Calculated properties

According to DFT-HSE06, a neutral Sr interstitial in K2SrZn2S4 in C2/m (27-atom cell) has a calculated widest gap near the Fermi level of 1.902 eV and a calculated gap between filled and empty levels of 1.902 eV.

According to DFT-r2SCAN, neutral V_F (site 2 of 3) in AgCu4F8 in C2/m, #12 (26-atom supercell) has a density of states within about 0.4 eV of the Fermi level of 0.337 states/eV per atom, a spin polarisation near the Fermi level of -99.91 %, a net spin moment of the cell of 5 μB and a largest spin moment on one atom of 0.642 μB.

According to SOGGA11, α-wolfram has a density of states within about 0.4 eV of the Fermi level of 0.471 states/eV per atom.

At the DFT-HSE06 level, a (100) film of LaNiCuSi2 (about 8 Å thick (on the ordered crystal's own axes)) shows a calculated band gap of 0.00 eV.

At the DFT-PBEsol level, neutral V_Al (site 3 of 4) in WMoPtAl9 in P312, #149 (pure-element reservoirs, 36-atom supercell) shows a formation energy of 1.85 eV.

According to HISS, the (110) surface of CdSn4Se5 in I4/m (13.2 Å film) has a calculated band gap of 1.06 eV.

At the SevenNet-0 (machine-learned potential) level, the (010) surface of ZrTaW2C4 in P21/m, #11 (slab thickness = 7.8 Å) shows a surface energy of 2.38 J/m².

At the rev-vdW-DF2 level, neutral Au_Ge (site 2 of 3) in Ca2Ir3AuGe4 in P-4m2, #115 (pure-element reservoirs, 30-atom supercell) (remark: doubtful: it includes the strain energy of another functional's geometry) shows a formation energy of 1.16 eV.